B19 VPt, +0.8% strain applied along the [010] axis
functional: MEAM (force field)
elastic strain energy: 1.733 meV per atom
uniaxial stress σ (positive in tension): 5.277 GPa

SrH4O2Cl2 [C2/m]
functional: DFT (PBEsol)
calculated band gap: 5.39 eV

ZrTaSnS$_6$ [P3m1, trigonal], keeping the ZrTaSnSe$_6$ lattice
functional: vdW-DF-cx
calculated band gap: 0.00 eV

LuAl2Si2 [P-3m1], +0.8% biaxial strain in the (0001) plane
functional: PET-OMat-S (machine-learned potential)
cell volume per atom: 19.7 A^3/atom

KIrS$_2$ [R3m, rhombohedral]
functional: optB88-vdW
calculated minimum vertical band gap: 1.280 eV

ordered W$_{0.5}$Mo$_{0.5}$Pt$_2$ [P4/mmm, tetragonal], +2.4% uniaxial deformation along [001], cell otherwise fixed
functional: OFR2
D(E) averaged from about 0.2 eV below to about 0.2 eV above E$_F$: 0.681 states/eV per atom
elastic strain energy: 10.98 meV per atom
uniaxial stress σ (positive in tension): 9.591 GPa

Al$_3$BP$_4$ [Cm, monoclinic]
functional: PET-OMAD-S (machine-learned potential)
v$_L$ (polycrystal): 8.020 km/s
v$_t$ (polycrystal): 4.474 km/s
Debye characteristic temperature from elastic data: 565.3 K

Pt$_2$AuZn$_3$ [P4/mmm, tetragonal]
functional: rSCAN
formation energy per atom: -0.48 eV/atom

MgCdZn2Te4 [P-4m2]
functional: PET-OMat-S (machine-learned potential)
cell volume per atom: 32.4 A^3/atom

BiIn2SbTe6 [Pm], -3% biaxial strain in the (001) plane
functional: r2SCAN+D3(BJ)
cell volume per atom: 31.7 A^3/atom

RhNiAl2 [Fm-3m]
functional: DFT (PBEsol)
calculated band gap: 0.00 eV

InGa$_3$P$_2$As$_2$ [P3m1, trigonal], external pressure of 4 GPa
functional: PET-MAD-S 1.6 (machine-learned potential)
remark: without LO-TO splitting
highest Γ-point phonon frequency: 389 cm⁻¹

In$_4$AsPSb$_2$ [I-4, tetragonal], +2% strain applied along the [001] axis
functional: SOGGA
wavenumber of the lowest-lying optical phonon at the Brillouin zone centre (negative if imaginary): 41.92 cm⁻¹

ordered Mg$_{0.75}$Cd$_{0.25}$O [P4/mmm, tetragonal], keeping the Mg$_3$ZnO$_4$ lattice
functional: hybrid DFT (HSE06)
calculated minimum vertical band gap: 5.310 eV

TiPtCuIn [F-43m, cubic]
functional: DFT (PBEsol)
D(E) averaged from about 0.2 eV below to about 0.2 eV above E$_F$: 0.442 states/eV per atom
⟨v$_F$⟩: 2.932 10⁵ m/s
modulus of rigidity (Hill average): 30.23 GPa
Young's modulus (Voigt–Reuss–Hill average): 85.49 GPa
elastic tensor component C$_{11}$: 170.9 GPa
elastic tensor component C$_{12}$: 162.7 GPa

Sc$_3$SiC [Pm-3m, cubic]
functional: DFT (r2SCAN)
cell volume per atom: 17.3 A^3/atom

HfNbTi$_2$N$_4$ [Cmmm, orthorhombic]
functional: DFT (PBEsol)
D(E) averaged from about 0.2 eV below to about 0.2 eV above E$_F$: 0.414 states/eV per atom
modulus of rigidity (Hill average): 183.0 GPa
Young's modulus (Voigt–Reuss–Hill average): 456.4 GPa
Poisson's ratio (Hill): 0.247
v$_L$ (polycrystal): 7.959 km/s
v$_t$ (polycrystal): 4.613 km/s

TaTiNb4Si4 [P4/m], +1% biaxial strain in the (001) plane
functional: hybrid DFT (HSE06)
calculated band gap: 0.00 eV

GaAlAsSb [Pmc2$_1$, orthorhombic]
functional: TPSS
remark: doubtful: it includes the strain energy of another functional's geometry
formation energy per atom: -0.24 eV/atom

AlB2 [P6/mmm], +1% uniaxial strain along [0001], other dimensions held
functional: OFR2
calculated band gap: 0.00 eV

CdHg$_3$Se$_2$STe [Cm, monoclinic]
functional: r2SCAN+SOC
formation energy per atom: -0.36 eV/atom

YGdAl$_4$ [F-43m, cubic]
functional: SOGGA
magnetic moment per atom: 1.26 Bohr magnetons per atom

Zn$_2$SiO$_4$ [Pbam, orthorhombic]
functional: DD-RSH-CAM
calculated minimum vertical band gap: 6.019 eV
expt.: Zn2SiO4 (willemite, R-3): band gap 5.4 eV

LiTiPdAl [F-43m, cubic]
functional: RPA@r2SCAN
formation energy per atom: -0.60 eV/atom

rhombohedral Hg5SSeTe3 [R3m]
functional: DFT (PBEsol)
compression modulus: 45 GPa

Ta$_3$MoC$_4$ [Pmmm, orthorhombic]
functional: DFT (r2SCAN)
volumetric mass density: 13.03 g/cm³
mean nearest-neighbour distance: 2.206 angstrom
unit-cell parameter a: 3.136 angstrom
b-axis length: 4.450 angstrom
c: 6.270 angstrom
Mo-site bond length averaged over the 6 nearest neighbours: 2.227 angstrom

D022 VNi$_3$
functional: RPA@r2SCAN
formation energy per atom: -0.23 eV/atom

Mg4InGaBi2N8 [Pm]
functional: DFT (PBEsol)
m$_h$* (harmonic average over directions): 1.296 m₀
modulus of rigidity (Hill average): 56.12 GPa
Young's modulus (Voigt–Reuss–Hill average): 145.7 GPa
Poisson's ratio (Hill): 0.298
v$_L$ (polycrystal): 5.707 km/s

BaSr$_3$Mg$_2$SbAs$_3$ [Cm, monoclinic]
functional: DFT (r2SCAN)
m$_h$* (harmonic average over directions): 0.442 m₀
ω$_{max}$(Γ) of the simulation cell: 266.9 cm⁻¹
mixing enthalpy with respect to Cm BaSr$_3$Mg$_2$Sb$_4$ and Cm BaSr$_3$Mg$_2$As$_4$: 8.485 meV per atom

La2Pt2SbP [P3m1]
functional: revTPSS
remark: doubtful: it includes the strain energy of another functional's geometry
formation energy per atom: -1.20 eV/atom

MgScCuZn [F-43m, cubic]
functional: WC
cell volume per atom: 16.1 A^3/atom

TaRuRhCu [Pmmm, orthorhombic]
functional: DFT (r2SCAN)
volumetric mass density: 13.30 g/cm³
mean nearest-neighbour distance: 2.649 angstrom
unit-cell parameter a: 3.524 angstrom
b-axis length: 3.956 angstrom
c: 4.016 angstrom
Rh-site bond length averaged over the 12 nearest neighbours: 2.713 angstrom